Calculated properties

Within DFT (r2SCAN), Sr2MgRh4As3 (P-4m2, tetragonal) is found to have a quadrupole coupling size (Mg) of 0.652 MHz and a highest NQR line (Mg) of 0.196 MHz.